Simulation summary

| formula | system | theory | remark | result |
|---|---|---|---|---|
| Si4O5N2 (amorphous) | one H2O molecule | r²SCAN on r²SCAN+rVV10 geometries | not checked against measurements; a learned potential made the glass; for the intact gas, which may also react with the glass; in some cells a lower path may be missing, or the top is approximate, as no saddle converged | median permeation barrier over 5 cells (highest point on the lowest-barrier path through the glass, relative to the free gas) 0.89 eV; median diffusion activation energy ED (5 cells, maximum along the most favourable pathway through the glass, measured from the most stable site) 1.32 eV |
| OSG (SiCOH) with a Si-CH2-Si to Si-O-Si ratio of 1:3 (Si32C16O48H32 cell) | one CO2 molecule, one supercell's bottleneck, ring window of 8 Si + 8 O atoms, centered 2.13 Å from the nearest atom of the guest-free host, minimum contact distance d(O–H) = 2.10 Å | rev-vdW-DF2 on r²SCAN+rVV10 geometries | not checked against measurements; the glass is a bond-switching model | permeation energy barrier ΔE_perm (top of the easiest pathway through the glass, with the free gas as zero) 0.22 eV; energy barrier for diffusion along the easiest path through the glass (highest point minus lowest-energy site) 0.59 eV |
| borophosphosilicate glass with three B and two P to 14 Si (modelled as Si28B6P4O75) | one NH3 molecule, at one cell's bottleneck, in a ring of 5 Si, 1 B, 1 P and 7 O atoms, centred 2.14 Å from the nearest atom of the undisturbed glass, closest contact H to O 2.12 Å | PBE0-D3(BJ) on r²SCAN+rVV10 geometries | not checked against measurements; the glass is a bond-switching model; a lower path may be missing | permeation energy barrier ΔE_perm (top of the easiest pathway through the glass, with the free gas as zero) 0.39 eV; energy barrier for diffusion along the easiest path through the glass (highest point minus lowest-energy site) 1.39 eV |
| amorphous SiO2 of ordinary density, built by bond switching | one CO2 molecule, at one cell's bottleneck, in a ring of 8 Si and 8 O atoms, centred 2.11 Å from the nearest atom of the undisturbed glass, closest contact C to O 2.44 Å | r²SCAN on r²SCAN+rVV10 geometries | not checked against measurements; the glass is a bond-switching model | permeation energy barrier ΔE_perm (top of the easiest pathway through the glass, with the free gas as zero) 1.08 eV; energy barrier for diffusion along the easiest path through the glass (highest point minus lowest-energy site) 1.25 eV |
| PSG with a cation fraction P/(P + Si) of 1/9 (model Si32P4O74) | one H2O molecule, bottleneck geometry for a single cell: centre to nearest atom of the empty glass 2.13 Å, ring composition 7 Si, 2 P and 9 O, shortest guest–glass separation H···O 1.72 Å | r²SCAN on r²SCAN+rVV10 geometries | not checked against measurements; the glass is a bond-switching model | permeation energy barrier ΔE_perm (top of the easiest pathway through the glass, with the free gas as zero) 0.16 eV; energy barrier for diffusion along the easiest path through the glass (highest point minus lowest-energy site) 0.57 eV |
| Si3N4 (amorphous) | one H2 molecule, at the migration bottleneck of one glass model, centred 1.76 Å from the nearest atom before gas insertion, tightest contact 1.89 Å from guest H to host N | r²SCAN+rVV10 | not checked against measurements; a learned potential made the glass; for the intact gas, which may also react with the glass; the gas reacts beyond the saddle | permeation energy barrier ΔE_perm (top of the easiest pathway through the glass, with the free gas as zero) 2.74 eV; energy barrier for diffusion along the easiest path through the glass (highest point minus lowest-energy site) 2.73 eV; zero-point energy correction to the permeation barrier 0.26 eV |
| H12Si108 model of a-Si:H with 10% H | one H2 molecule | rev-vdW-DF2 on r²SCAN+rVV10 geometries | not checked against measurements; a learned potential made the glass; for the intact gas, which may also react with the glass; in some cells the gas only turns or shifts at the saddle, or the barrier is only a lower bound for its path | median permeation barrier over 5 cells (highest point on the lowest-barrier path through the glass, relative to the free gas) 1.29 eV; median diffusion activation energy ED (5 cells, maximum along the most favourable pathway through the glass, measured from the most stable site) 1.14 eV |
| porous organosilicate glass (SiCOH) with two methyl groups to three Si (modelled as Si27C18O45H54) | one HF molecule, at one cell's bottleneck, centred 2.18 Å from the nearest atom of the undisturbed glass, closest contact H to H 2.25 Å | rev-vdW-DF2 on r²SCAN+rVV10 geometries | not checked against measurements; the glass is a bond-switching model; a lower path may be missing | permeation energy barrier ΔE_perm (top of the easiest pathway through the glass, with the free gas as zero) -0.19 eV; energy barrier for diffusion along the easiest path through the glass (highest point minus lowest-energy site) 0.29 eV |
| HfSiO4 (amorphous) | one Ar atom, bottleneck geometry for a single cell: centre to nearest atom of the empty glass 2.04 Å, ring composition 3 Hf, 2 Si and 5 O, shortest guest–glass separation Ar···O 2.58 Å | r²SCAN on r²SCAN+rVV10 geometries | not checked against measurements; a learned potential made the glass | permeation energy barrier ΔE_perm (top of the easiest pathway through the glass, with the free gas as zero) 2.52 eV; energy barrier for diffusion along the easiest path through the glass (highest point minus lowest-energy site) 2.28 eV |
| a-SiC:H (42 at.% H, Si40C44H60) | one CO2 molecule, at the migration bottleneck of one glass model, centred 1.48 Å from the nearest atom before gas insertion, tightest contact 2.00 Å from guest C to host H | r²SCAN on r²SCAN+rVV10 geometries | not checked against measurements; the glass is a bond-switching model; for the intact gas, which may also react with the glass | permeation energy barrier ΔE_perm (top of the easiest pathway through the glass, with the free gas as zero) 1.15 eV; energy barrier for diffusion along the easiest path through the glass (highest point minus lowest-energy site) 1.19 eV |
| hydrogenated amorphous silicon carbonitride (a-SiCN:H, 39 at.% H, Si36N22C28H54 cell) | one NO molecule, bottleneck ring of one model cell (12 Si, 5 C, 7 N), center-to-nearest-atom distance 1.37 Å in the undisturbed glass, minimum contact distance 2.02 Å (O···H) | r²SCAN on r²SCAN+rVV10 geometries | not checked against measurements; the glass is a bond-switching model; the search can miss sites where the gas takes an electron or reacts; the top is approximate, as no saddle converged | permeation energy barrier ΔE_perm (top of the easiest pathway through the glass, with the free gas as zero) 1.25 eV; energy barrier for diffusion along the easiest path through the glass (highest point minus lowest-energy site) 1.45 eV |
| Si2N2O (amorphous) | one N2 molecule | r²SCAN+rVV10 | not checked against measurements; a learned potential made the glass; for the intact gas, which may also react with the glass | median permeation barrier over 5 cells (highest point on the lowest-barrier path through the glass, relative to the free gas) 4.39 eV; permeation barrier including zero-point energy, from the gas phase to the top of the easiest path through the glass (median over 5 cells) 4.46 eV; median diffusion activation energy ED (5 cells, maximum along the most favourable pathway through the glass, measured from the most stable site) 3.81 eV; zero-point-corrected migration barrier (maximum along the most favorable pathway through the glass, referenced to the deepest site, median of 5 simulation cells) 3.83 eV |
| amorphous TiSi2O6 | one H2 molecule, at one cell's bottleneck, in a ring of 3 Ti, 4 Si and 7 O atoms, centred 2.05 Å from the nearest atom of the undisturbed glass, closest contact H to O 2.15 Å | r²SCAN on r²SCAN+rVV10 geometries | not checked against measurements; a learned potential made the glass | permeation energy barrier ΔE_perm (top of the easiest pathway through the glass, with the free gas as zero) 0.44 eV; energy barrier for diffusion along the easiest path through the glass (highest point minus lowest-energy site) 0.50 eV |
| fluorosilicate glass (SiOF) with 7 atomic percent fluorine (model composition Si36F8O68) | one Kr atom, bottleneck of one cell, ring atoms: 11 Si and 11 O, center to nearest atom of unperturbed glass: 1.65 Å, shortest contact: 2.71 Å for Kr–F | PBE0-D3(BJ) on r²SCAN+rVV10 geometries | not checked against measurements; the glass is a bond-switching model | permeation energy barrier ΔE_perm (top of the easiest pathway through the glass, with the free gas as zero) 1.41 eV; energy barrier for diffusion along the easiest path through the glass (highest point minus lowest-energy site) 1.67 eV |
| OSG (SiCOH) with one methyl group per Si atom (modeled as Si22C22O33H66) | one Ne atom, at the migration bottleneck of one glass model, centred 1.87 Å from the nearest atom before gas insertion, tightest contact 2.29 Å from guest Ne to host H | r²SCAN+rVV10 | not checked against measurements; the glass is a bond-switching model; the gas only turns or shifts at the saddle | permeation energy barrier ΔE_perm (top of the easiest pathway through the glass, with the free gas as zero) 0.01 eV; energy barrier for diffusion along the easiest path through the glass (highest point minus lowest-energy site) 0.15 eV; zero-point energy correction to the permeation barrier 0.01 eV |
| AlN (amorphous) | one Ar atom, in the ring of 5 Al and 5 N forming one cell's limiting constriction, whose centre lies 1.68 Å from the nearest atom of the undistorted network, shortest contact 2.36 Å for Ar···N | r²SCAN on r²SCAN+rVV10 geometries | not checked against measurements; a learned potential made the glass; bonds of the glass change; a lower path may be missing | permeation energy barrier ΔE_perm (top of the easiest pathway through the glass, with the free gas as zero) 7.75 eV; energy barrier for diffusion along the easiest path through the glass (highest point minus lowest-energy site) 4.10 eV |
| hydrogenated amorphous silicon nitride (SiN:H) with 20% H (modelled as Si44N62H26) | one N2 molecule | rev-vdW-DF2 on r²SCAN+rVV10 geometries | not checked against measurements; the glass is a bond-switching model; for the intact gas, which may also react with the glass | median permeation barrier over 5 cells (highest point on the lowest-barrier path through the glass, relative to the free gas) 2.79 eV; median diffusion activation energy ED (5 cells, maximum along the most favourable pathway through the glass, measured from the most stable site) 2.25 eV |
| low-k organosilicate glass (SiCOH) with a 1:3 CH3:Si ratio (Si30C10O55H30 supercell) | one HF molecule, at the migration bottleneck of one glass model, centred 2.55 Å from the nearest atom before gas insertion, tightest contact 2.01 Å from guest H to host O | PBE0-D3(BJ) on r²SCAN+rVV10 geometries | not checked against measurements; the glass is a bond-switching model; a lower path may be missing | permeation energy barrier ΔE_perm (top of the easiest pathway through the glass, with the free gas as zero) -0.12 eV; energy barrier for diffusion along the easiest path through the glass (highest point minus lowest-energy site) 0.39 eV |
| TiO2 (amorphous) | one Ne atom, in the ring of 4 Ti and 4 O forming one cell's limiting constriction, whose centre lies 0.99 Å from the nearest atom of the undistorted network, shortest contact 2.19 Å for Ne···O | rev-vdW-DF2 on r²SCAN+rVV10 geometries | not checked against measurements; a learned potential made the glass; bonds of the glass change | permeation energy barrier ΔE_perm (top of the easiest pathway through the glass, with the free gas as zero) 2.46 eV; energy barrier for diffusion along the easiest path through the glass (highest point minus lowest-energy site) 2.15 eV |
| amorphous silicon oxycarbide with 9% C and no H (modelled as Si42C10O64) | one Ne atom, at one cell's bottleneck, in a ring of 14 Si, 1 C and 13 O atoms, centred 2.97 Å from the nearest atom of the undisturbed glass, closest contact Ne to O 2.97 Å | PBE0-D3(BJ) on r²SCAN+rVV10 geometries | not checked against measurements; the glass is a bond-switching model; the top is approximate, as no saddle converged | permeation energy barrier ΔE_perm (top of the easiest pathway through the glass, with the free gas as zero) -0.05 eV; energy barrier for diffusion along the easiest path through the glass (highest point minus lowest-energy site) 0.02 eV |
| hydrogenated amorphous carbon (a-C:H, 36 at.% H, C96H54 cell) | one HCl molecule, bottleneck of a single cell, C25 ring, center 1.47 Å from nearest unperturbed host atom, min. contact H–H 1.94 Å | r²SCAN on r²SCAN+rVV10 geometries | not checked against measurements; the glass is a bond-switching model; for the intact gas, which may also react with the glass | permeation energy barrier ΔE_perm (top of the easiest pathway through the glass, with the free gas as zero) 2.52 eV; energy barrier for diffusion along the easiest path through the glass (highest point minus lowest-energy site) 2.05 eV |
| amorphous SiBCN with 8% H (modelled as Si28B24N54C8H10) | one N2 molecule, at one cell's bottleneck, in a ring of 8 Si, 3 B and 11 N atoms, centred 1.91 Å from the nearest atom of the undisturbed glass, closest contact N to H 2.21 Å | r²SCAN on r²SCAN+rVV10 geometries | not checked against measurements; the glass is a bond-switching model; for the intact gas, which may also react with the glass | permeation energy barrier ΔE_perm (top of the easiest pathway through the glass, with the free gas as zero) 1.47 eV |
| Al2O3 (amorphous) | one H2 molecule, diffusion bottleneck in one simulation cell, ring of 4 Al + 4 O, center 1.73 Å from the nearest unperturbed host atom, closest contact d(H–Al) = 1.83 Å | rev-vdW-DF2 on r²SCAN+rVV10 geometries | not checked against measurements; a learned potential made the glass | permeation energy barrier ΔE_perm (top of the easiest pathway through the glass, with the free gas as zero) 2.29 eV; energy barrier for diffusion along the easiest path through the glass (highest point minus lowest-energy site) 2.14 eV |
| Si44O66 model of amorphous SiOₓ with x = 1.5 | one H2 molecule, in the ring of 10 Si and 9 O forming one cell's limiting constriction, whose centre lies 2.51 Å from the nearest atom of the undistorted network, shortest contact 2.22 Å for H···O | rev-vdW-DF2 on r²SCAN+rVV10 geometries | not checked against measurements; the glass is a bond-switching model | permeation energy barrier ΔE_perm (top of the easiest pathway through the glass, with the free gas as zero) 0.06 eV; energy barrier for diffusion along the easiest path through the glass (highest point minus lowest-energy site) 0.17 eV |